When gaseous Zn(NEtMe)2 (name: bis(ethylmethylamido)zinc) is calculated with PBE0-D3(BJ)//ωB97X-D3(BJ) (remark: not checked against measurements; the ion is at best metastable), the EA_ad is -0.07 eV and the first VDE of the corresponding monoanion is 1.09 eV. We ran ωB97M(2)//PBE0-D3(BJ) on the gas-phase reaction CH3CH(CH3)NCCHNC(CH3)CH3 → CH3C(CH3)NCHCNH + CH3CHCH2 (remark: not checked against measurements) and found that its 298 K enthalpy of reaction is 91.3 kJ mol⁻¹. When L21 GaHfNi2 (geometry optimized at the r²SCAN level) is calculated with LAK, the mean Fermi velocity v_F is 3.83 ×10⁵ m/s. When gamma-Rh2SrAs2 (geometry optimized at the r²SCAN level) is calculated with r²SCAN, the Sharvin conductance per unit area through the (001) plane is 0.445 ×10¹⁵ S/m², the Sharvin conductance per unit area through the (100) plane is 0.498 ×10¹⁵ S/m², the Sharvin conductance per unit area through the (110) plane is 0.528 ×10¹⁵ S/m², the Sharvin conductance per unit area through the (101) plane is 0.504 ×10¹⁵ S/m² and the Sharvin conductance per unit area through the (111) plane is 0.530 ×10¹⁵ S/m². When Hf(NMe2)4 adsorbed on amorphous HfO2 with 6.7 OH per nm² (coverage 0.84 per nm², intact) is calculated with r2SCAN+rVV10 (remark: one small patch, and a learned potential made the glass; at best metastable, as a reacted form is lower in r2SCAN+rVV10; a bond of the surface opens), the shortest adsorbate–surface N–Hf distance is 2.33 Å, the shortest adsorbate–surface Hf–O distance is 2.13 Å, the shortest O-H···N hydrogen bond length, from surface H to acceptor N is 1.87 Å, the largest Δd(Hf-N) on adsorption is 0.226 Å and the largest Δd(C-N) on adsorption is 0.019 Å. When a nearest-neighbor Te_Si–V_Si pair in Si (total magnetization (μB): 2 for q = 0, 1 for q = -1) is calculated with HISS (remark: the spin is unsure; such values missed their lab check), the vertical photoionization energy for electron emission from charge state -1 is 0.35 eV and the photon energy of vertical emission on hole capture at charge -1, if radiative is 1.07 eV. We ran ωB97X-D3(BJ) on gaseous IrCp(CO)(N2)⁺ (doublet, cation of: carbonyl(cyclopentadienyl)(dinitrogen)iridium) and found that its Hirshfeld spin population on the carbonyl ligand is 0.10 and its Hirshfeld spin population on the dinitrogen ligand is 0.07. When gaseous AsClBr2 (name: dibromochloroarsine) is calculated with ωB97M-V//ωB97X-D3(BJ), the VIE is 10.25 eV. When an F atom (in F4S, which has no bond to the surface; bonded to S; accepting an H bond from O; one of 2 alike) of reacted SF6 (split into F4S (with no bond to the surface) and 2 × F (on Ti)) on TiN(111), with a full layer of O in the places of the next N, and H on one O in three (coverage 1.08 per nm²) is calculated with r2SCAN on r2SCAN+rVV10 geometries (remark: an idealized termination; other products may be lower; a charge-transfer final state, so the main line may lie higher), the q_Bader(F) with the core hole (hole charge included) is 0.02 e and the adsorbate Bader electron gain in the core-hole state (overstates charge transfer) is 0.58. We ran HSE06 on r2SCAN geometries on an O atom (bonded to 2 In and 2 Zn; 2.78 Å from the defect) at an O vacancy holding one H (charge +1; as H on metal; the missing O was bonded to 1 In and 3 Zn; nearest metals Zn at 1.9 Å, Zn at 2.0 Å, Zn at 2.2 Å, In at 2.4 Å and Zn at 3.0 Å) in a-In-Zn-O (cation ratio In:Zn = 1:1) (remark: such values missed their lab check; a learned potential made the glass) and found that its C_Q(¹⁷O) is -2.32 MHz. We ran optB88-vdW//r2SCAN+rVV10 on the reaction Ru(tmm)(CO)3 → Ru(tmm)(CO)2* + CO* (Ru(tmm)(CO)3 = tricarbonyl(trimethylenemethane)ruthenium) at a full inhibitor layer of pyridine (bound by pyridine → C5H4N* + ½ H2; 4.7 per nm²), less one molecule per cell, on bare W(110) (1.48 nm² cell) (remark: not checked against measurements; from a constrained structure, not a true saddle) and found that its apparent activation energy relative to the separated reactants is 1.43 eV, its transition-state energy relative to the adsorbed state is 2.19 eV and its inhibitor-induced shift in transition-state energy (inhibited minus uninhibited surface, each at its best site) is 5.98 eV. When the gas-phase reaction Ba(NEtMe)2 → Ba(NEtMe) + NEtMe is calculated with ωB97M(2)//PBE0-D3(BJ) (remark: not checked against measurements), the enthalpy of bond dissociation at 298 K is 256.5 kJ mol⁻¹. We ran ωB97X-D3(BJ) on the gas-phase protonolysis TS for Al(CH3)3 + H2O2 → Al(CH3)2(OOH) + CH4 (singlet pathway) and found that its imaginary frequency magnitude is 1097 cm⁻¹, its r(Al–H) for the extra bond linking the two reactants is 1.83 Å, its Mayer bond order for the additional inter-reactant Al-H bond is 0.12 and its Hirshfeld group charge Q of the atoms originating from the first reactant is -0.01 e. We ran LAK on r2SCAN geometries on a Zn atom (neighbours O at 1.83, 1.91 and 1.96 Å; nearest metal Zn at 2.94 Å; 2.34 Å from the defect) at an O vacancy (charge +1; the missing O was bonded to 5 Zn; nearest metals Zn at 2.2 Å, Zn at 2.2 Å, Zn at 2.3 Å, Zn at 2.4 Å and Zn at 2.7 Å) in a-Ga-Zn-O (cation ratio Ga:Zn = 1:5) (remark: not checked against measurements; a learned potential made the glass; it may ionize in a larger cell; the isotropic part lacks core polarization; this form is never the stable one in HSE06) and found that its isotropic HFCC of ⁶⁷Zn is 5.5 MHz, its principal ⁶⁷Zn hyperfine coupling constant of smallest magnitude is 2.3 MHz, its ⁶⁷Zn hyperfine coupling A_yy (intermediate-magnitude principal value) is 4.5 MHz and its principal ⁶⁷Zn HFCC (largest in magnitude) is 9.6 MHz. When a freestanding (111) thin film (t = 1.23 nm) of CoSi2 (Fm-3m) (12 atomic planes, both sides ending in Si 0.77 Å above the adjacent Co plane as cut, ordered Cl overlayer adsorbed on the upper side at 8.2 atoms nm⁻², current in the [10-1] direction at 300 K) is calculated with RPBE on rescaled r2SCAN geometries (remark: not checked against measurements), the width-normalized ballistic conductance at ΔE_F = -0.2 eV is 12.5 G₀/nm, the width-normalized ballistic conductance at ΔE_F = -0.1 eV is 12.0 G₀/nm, the width-normalized ballistic conductance at ΔE_F = +0.1 eV is 9.71 G₀/nm and the width-normalized ballistic conductance at ΔE_F = +0.2 eV is 8.40 G₀/nm. We ran r2SCAN+rVV10 on the reaction Ga-O + H2O → Ga-OH + H-O of one molecule with one Ga-O bond in Ga2O3 with an amorphous structure (single 1.89 Å bond picked for low TS energy, attacked Ga 5-fold coordinated by O, leaving O 3-fold coordinated by Ga with its other bonds at 103° and 118° to this one) (remark: a learned potential made the glass; other bonds change too) and found that its ΔZPE of the pre-reaction complex (vs. free molecule + bare glass) is 0.05 eV and its ΔZPE of reaction (vs. free molecule + bare glass) is 0.10 eV. We ran CCSD(T)//ωB97X-D3(BJ) on gaseous GaFCl (name: chlorofluorogallium) (remark: not checked against measurements) and found that its VIE is 9.77 eV, its AIE is 8.62 eV, its EA (vertical) is 2.49 eV, its EA_ad is 3.02 eV and its first VDE of the corresponding monoanion is 3.61 eV. When the point defect H_i in zircon-type HfSiO4 (charge +1, C1 symmetry, local vibrational mode: the highest of 4, mainly a stretch of O-H) is calculated with RPBE at r2SCAN's lattice (remark: rough, as the stretch pulls hard on its neighbours), the harmonic wavenumber ν̃ is 3003 cm⁻¹. When the short-circuited ZrB2/wz-Al0.67Sc0.33N/ZrB2 heterostructure (Zr-terminated electrodes, all layers (0001)-oriented) (8-cation-plane alloy film, zigzag-chain minority-cation order, AlB2-type ZrB2 strained to match, abrupt contacts, single-domain state) is calculated with self-consistent HSE06 on r2SCAN+rVV10 geometries (remark: not checked against measurements; carriers spilled into the film in r2SCAN+rVV10, so barriers and fields reflect a pinned band edge, not the interface; a hybrid is unreliable in the metal), the E_z in the film (+z along the out-of-plane polarization) is 10.4 MV/cm. We ran r²SCAN on a nearest-neighbor F_O–Li_Zn pair in ZnGaInO4 (P2/m) (Ga and Zn ordered in rows, charge 0, on the O site with 1 Zn at 1.98 Å and 3 In at 2.15 to 2.17 Å, atom: F with 1 Li at 2.10 Å and 3 In at 2.27 to 2.29 Å, part of the defect) and found that its F Bader charge q (ground state) is -0.81 e. When MoCl5 on clean Cu(111) (not dissociated, surface concentration 1.14E14 cm-2) is calculated with r2SCAN+rVV10, the net atoms-in-molecules (Bader) charge on the adsorbate is -1.17 e, the work function change upon adsorption is 1.02 eV and the size of the Hirshfeld-partitioned spin moment on the adsorbed species is 2.70 μ_B. We ran r2SCAN+rVV10 on SiH3(NiPr2) adsorbed on a free monolayer of WSe2 (coverage 0.66 per nm², intact) and found that its shortest non-bonded adsorbate H to surface Se distance is 3.07 Å. When the gas-phase dissociation SiMe(OEt)2 → SiMe(OEt) + OEt is calculated with PBE0-D3(BJ)//ωB97X-D3(BJ) (remark: not checked against measurements; a structure keeps a stray imaginary mode), the ΔE_diss(0 K) is 3.28 eV. When an O atom (bonded to 2 Ga and 1 Zn; 3.13 Å from the defect) at an O vacancy holding one H (charge +1; as H on metal; the missing O was bonded to 2 Ga and 1 Zn; nearest metals Ga at 1.8 Å, Zn at 2.2 Å, Ga at 2.8 Å, Ga at 3.1 Å and Ga at 3.3 Å) in a-Ga-Zn-O (cation ratio Ga:Zn = 2:1) is calculated with HSE06 on r2SCAN geometries (remark: such values missed their lab check; a learned potential made the glass), the C_Q(¹⁷O) is 4.77 MHz. We ran r2SCAN+rVV10 on initially bare bixbyite In2O3(111), after adsorbing 5.1 HF per nm² (1.78 nm² cell) (remark: a rebuilt layer, which a real surface needn't reach; from a provisional projection) and found that its mean H-O ICOHP for added H bonded to 1 O is -9.33 eV and its mean ICOBI per H–O bond, added H with 1 O neighbours is 0.78. When an O atom (bonded to 3 Ga; 3.58 Å from the defect) at an O vacancy holding two H (charge 0; as two H on metals; the missing O was bonded to 3 Ga; nearest metals Ga at 1.8 Å, Ga at 2.0 Å, Ga at 2.4 Å, Ga at 2.8 Å and Zn at 3.2 Å) in amorphous phase of In-Ga-Zn-O with 1:4:1 cation stoichiometry is calculated with r²SCAN (remark: such values missed their lab check; a learned potential made the glass), the C_Q(¹⁷O) is 5.47 MHz and the quadrupolar asymmetry is 0.50. We ran RPBE//rev-vdW-DF2 on the decomposition of chemisorbed or physisorbed CH3N to surface-bound CH3 and N on Al/Rh-terminated RhAl(110) (remark: not checked against measurements) and found that its ΔE_r (each adsorbed species calculated separately) is 0.98 eV. When an O atom (bonded to 3 In and 1 Ga at 1.90 to 2.38 Å) in amorphous phase of In-Ga-Zn-O with 3:2:1 cation stoichiometry (no defects, quench #2) is calculated with LAK on r2SCAN geometries (remark: such values missed their lab check; a learned potential made the glass), the C_Q(¹⁷O) is -3.11 MHz. We ran rev-vdW-DF2 on SiBr2Cl(ads) → SiBr2(ads) + Cl(ads) on TiSi(210) (Si termination, b < c < a setting) (remark: not checked against measurements) and found that its ΔE_r (each adsorbed species calculated separately) is -0.18 eV. When the reaction C2* → 2 C* on Mo(110) precovered with 10.7 O per nm² (simulation cell of 1.12 nm² in the surface plane) is calculated with harmonic transition-state theory on r2SCAN+rVV10//rev-vdW-DF2 (remark: the same calculation in rev-vdW-DF2 missed its lab check on clean surfaces' barriers; the layer has a lower arrangement that the search missed; the layer rearranges into a higher form than its reference, and a lower one may exist), the log10 k_b (s⁻¹ per site, unit coverages) at 300 °C is -8.2. When one Na atom on free-standing monolayer 1H-WSe2 with O in place of one Se of the upper face is calculated with r2SCAN+rVV10 (remark: not checked against measurements), the activation energy for passing through the sheet from above, starting from the landing site is 5.77 eV and the activation energy for passing through the sheet from below, starting from the landing site is 5.27 eV. We ran r²SCAN on a Zn atom (neighbours O at 1.95, 1.97, 2.06 and 2.10 Å; nearest metal In at 2.94 Å; 4.24 Å from the defect) at interstitial H (charge 0; as H on metal; nearest metals Zn at 1.8 Å, In at 2.3 Å, In at 2.8 Å, Zn at 3.0 Å and Ga at 3.1 Å) in amorphous phase of In-Ga-Zn-O with 3:1:2 cation stoichiometry (remark: a learned potential made the glass; the structure isn't a minimum in HSE06; the isotropic part lacks core polarization; this form is never the stable one in HSE06) and found that its isotropic HFCC of ⁶⁷Zn is 8.2 MHz, its principal ⁶⁷Zn hyperfine coupling constant of smallest magnitude is 7.2 MHz, its ⁶⁷Zn hyperfine coupling A_yy (intermediate-magnitude principal value) is 7.6 MHz and its principal ⁶⁷Zn HFCC (largest in magnitude) is 9.9 MHz.